Simulation summary

Compound  Symmetry  Method  Reuss bulk modulus at 300 K by PBEsol [GPa]
Zr₆RuSn₂  P6̄2m, No. 189  PBEsol, Reuss's bound at 300 K  114.9